- Ti2SiGe (space group C2/m), (010) surface, 3.7 Å film: DFT (PBE) nearest-neighbor distance averaged over all atoms 2.625 Å, distance between the top and bottom atomic planes of the slab 2.372 Å, shortest nearest-neighbor distance 2.541 Å
- PtS8SnZr2 (space group C2/m): DFT (PBEsol) (remark: doubtful) harmonic mean of the directional hole effective masses 0.685 mₑ
- BeCSiTe (space group R3m), 2D sheet, 3-layer: PBE+D3(BJ) nearest-neighbor distance averaged over all atoms 2.020 Å, z_max − z_min of the atomic positions 16.02 Å, average interlayer distance d 6.269 Å
- Se4SnZr (space group P2/m): rVV10 (remark: doubtful: it includes the strain energy of another functional's geometry) enthalpy of formation -0.7 eV per atom
- CrB-type strontium monosilicide: DFT (PBEsol) electronic DOS in a window of about ±0.2 eV centered on the Fermi energy 0.394 states/eV per atom, average band velocity magnitude at EF 3.834 10⁵ m/s
- pyrite-type palladium diselenide (001) surface, slab thickness = 9.3 Å: DFT-LDA (remark: doubtful) electronic DOS in a window of about ±0.2 eV centered on the Fermi energy 0.459 states/eV per atom
- CHfNTi (space group R3m): r2SCAN meta-GGA electronic DOS in a window of about ±0.4 eV centered on the Fermi energy 0.271 states/eV per atom
- AsSbSrZn2 (11-20) surface (space group P3m1), slab thickness = 6.5 Å: DFT (PBEsol) conduction band minimum below the vacuum level 3.3 eV